DFT results

isolated system of one neutral aluminum atom and one neutral tantalum atom, lowest electronic state found by scalar-relativistic r²SCAN → energy of the next electron configuration found above the lowest (0.4 Å apart) 0.53 eV, energy of the next electron configuration found above the lowest (0.45 Å apart) 0.23 eV, energy of the next electron configuration found above the lowest (0.5 Å apart) 0.26 eV, energy of the next electron configuration found above the lowest (0.9 Å apart) 0.42 eV, energy of the next electron configuration found above the lowest (1 Å apart) 0.21 eV, energy of the next electron configuration found above the lowest (1.1 Å apart) 0.58 eV
bare Al(111) surface, Cl atom (bonded to Al of the surface) of adsorbed atomic Cl, coverage 0.91 per nm² by r²SCAN+rVV10 → bond length Cl-Al (to the surface) 2.19 Å, height above the adsorbate-free surface's top heavy atom 2.6 Å
gaseous Ta(vinyl)Cl4, name: tetrachloro(vinyl)tantalum by r²SCAN-D4//ωB97X-D3(BJ) (remark: not checked against measurements) → vertical ionization energy 10.01 eV, adiabatic ionization energy (the cation is rearranged) 8.75 eV, vertical electron affinity 1.86 eV, adiabatic electron affinity 2.14 eV, anion vertical detachment energy 2.36 eV
α-PbO2-type (TiO2)_12 cell with 1 × Mg_Ti and 1 × V_O, lowest arrangement found, stress-free by r²SCAN+rVV10 (remark: this method missed its lab check; these methods wrongly put other TiO2 phases below rutile; the α-PbO2-type cell's phonons weren't tested) → energy relative to the rutile phase -10.1 meV per formula unit
Al at the Σ5 (210)[001] symmetric tilt grain boundary in bcc Mo, substituting for Mo, 1.13 solute atoms per nm² by PBEsol + Landauer transport (remark: the same calculation in r2SCAN missed its lab check on pure metals' clean boundaries; may not be converged) → specific resistance added to the clean boundary's 0.007 fΩ m², specific resistance 0.914 fΩ m², mean electron reflection probability 53.4 %, Landauer conductance per area 0.5838 ×10¹⁵ S/m²
Ti vacancy on Si-terminated C49 TiSi2(021), ideal cut by PBEsol (remark: the same calculation in r2SCAN missed its lab check on pure metals' adatoms; its lowest form is Si vacancy plus Ti vacancy plus Si adatom; a lower path may exist; another, rearranged cut of this plane is lower; this ideal face wouldn't be stable in equilibrium) → migration barrier counted from the lowest metastable state on its path (across [100]) 2.59 eV, saddle-point energy relative to the unreconstructed defect (across [100]) 2.48 eV
hydroxylated wurtzite ZnO(0001), with 5.6 bridging OH per nm², C atom (in C6H6N; bonded to H and 2 C; one of 5 alike) of the adsorbed product of the step OH* + aniline → NHPh* + H2O, coverage 0.92 per nm² by HSE06 ΔSCF on r²SCAN+rVV10 geometries (remark: not checked against measurements; the slab has an unscreened polarization field; the product may have lower forms) → core-level C 1s binding-energy shift (relative to C bonded to H and 2 C in gaseous aniline, 1.39 and 1.40 Å from its heavy neighbours) -2.41 eV
the reaction CH3CH* → CH3* + CH* on Al-terminated Al3Ta(110) by harmonic transition-state theory on r²SCAN+rVV10//rev-vdW-DF2 (remark: the same calculation in rev-vdW-DF2 missed its lab check on barriers) → log10 of the forward rate constant in s⁻¹ (200 °C) -1.5, log10 of the forward rate constant in s⁻¹ (300 °C) 1.1, log10 of the forward rate constant in s⁻¹ (400 °C) 2.9, log10 of the backward rate constant in s⁻¹ (300 °C, per site at unit coverages) 1.5